Computed values

formula  symmetry  case  functional  spin polarisation near the Fermi level [%]  net spin magnetization integrated over the cell [μB]  max. atomic spin moment m_s [μB]
Al5Co6Ti  Cmmm, #65  neutral aluminum on the cobalt site (next to 7 Al and 1 Ti), 36-atom cell  HSE12s  -39.03  17.42  1.591
beta-AuTi3  Pm-3n, #223  manganese-for-titanium substitution, 1 in 24  HSE06  -2.45  3.183  4.015